## NbWTi2O8 (001) in Immm, no. 71, 6.8-Å-thick slab
DFT-PBEsol results
work function Φ: 4.71 eV

## CoNi$_{2}$Al$_{3}$ in P2$_{1}$/m, #11, (010) face, 4.0-Å-thick slab
MEAM (force field) results
surface formation energy: 1.38 J/m²